First-principles data

With r2SCANh, we obtain for Pb16PdZr3Ti12O48 [P4mm] a calculated band gap with spin-orbit coupling of 1.90 eV and a density of 8.03 g/cm³.

With HSE06, we obtain for TiGe2O6 [P321] a calculated band gap with spin-orbit coupling of 4.22 eV and an energy above competing phases of 48 meV/atom.

Calculations on Tl23Hg(P2O7)6 [P3] with HSE06 yield a calculated band gap with spin-orbit coupling of 1.42 eV.

With HSE06, we obtain for Rb7AgCrMo7Sb8O48 [Cm] a calculated band gap with spin-orbit coupling of 2.33 eV.

With HSE06, we obtain for Bi16Ge2Si10O49 [P1] a calculated band gap with spin-orbit coupling of 2.53 eV, a density of 6.76 g/cm³ and an energy above competing phases of 39 meV/atom.

With r2SCANh, we obtain for CuMg23Cd7GaO32 [Cm] a calculated band gap with spin-orbit coupling of 1.66 eV, a density of 4.08 g/cm³ and an energy above competing phases of 119 meV/atom.

Calculations on TlIn7N8 [P3m1] with HSE06 yield a calculated band gap with spin-orbit coupling of 0.42 eV.

Calculations on Dy15Mg2I16Cl31 [P1] with HSE06 (remark: 4f levels left out) yield a calculated band gap with spin-orbit coupling of 2.57 eV.

Calculations on Mg13InTe7Se7 [R3] (temperature: 300, carriers: electrons, doping: 19) with r2SCAN yield a calculated band gap with spin-orbit coupling of 0.93 eV.

Calculations on Lu2Hf3S9 [C2/m] with HSE06 yield a calculated band gap with spin-orbit coupling of 2.29 eV.

Calculations on Ca11PbO12 [P-3m1] with HSE06 yield a calculated band gap with spin-orbit coupling of 2.75 eV, a density of 4.10 g/cm³ and an energy above competing phases of 36 meV/atom.

Calculations on Cs7Zn12InSe16 [Cm] with HSE06 yield a calculated band gap with spin-orbit coupling of 3.12 eV.

Calculations on Ba6Ge14Si9TeO54 [P3] with HSE06 yield a calculated band gap with spin-orbit coupling of 3.54 eV.

With HSE06, we obtain for K3LiNb4O12 [P4mm] a calculated band gap with spin-orbit coupling of 3.10 eV.

Calculations on Ti7Sn16OsO48 [Cmmm] with HSE06 yield a calculated band gap with spin-orbit coupling of 2.08 eV, a density of 6.42 g/cm³ and an energy above competing phases of 33 meV/atom.

With r2SCAN's bands with HSE06's correction to the gap (with spin-orbit coupling), we obtain for AlSiTe [R-3m] (temperature: 300, carriers: electrons, doping: 19) a calculated band gap with spin-orbit coupling of 1.49 eV.

Calculations on LiCu4Mg9BeAl5Te20 [I-4] with HSE06 yield a calculated band gap with spin-orbit coupling of 2.35 eV.

With HSE06, we obtain for Bi12IrTa2ReO28 [P1] a calculated band gap with spin-orbit coupling of 1.20 eV, a density of 9.34 g/cm³ and an energy above competing phases of 42 meV/atom.

Calculations on Ag15BiAl16Te8S24 [P1] with r2SCANh yield a calculated band gap with spin-orbit coupling of 1.82 eV, a density of 4.46 g/cm³ and an energy above competing phases of 66 meV/atom.

With HSE06, we obtain for In7Ga24SbO48 [P1] a calculated band gap with spin-orbit coupling of 1.77 eV, a density of 6.09 g/cm³ and an energy above competing phases of 32 meV/atom.

With HSE06, we obtain for In6Al29P36H3 [P3m1] a calculated band gap with spin-orbit coupling of 2.49 eV.

Calculations on Mg7OsMo16O56 [P1] with HSE06 yield a calculated band gap with spin-orbit coupling of 1.47 eV, a density of 3.57 g/cm³ and an energy above competing phases of 20 meV/atom.

With r2SCANh, we obtain for Sr16Ti7IrO31F [P4mm] a calculated band gap with spin-orbit coupling of 1.37 eV, a density of 5.34 g/cm³ and an energy above competing phases of 15 meV/atom.

With HSE06, we obtain for Sr9Lu3ScGa2O18 [P-3c1] a calculated band gap with spin-orbit coupling of 5.19 eV.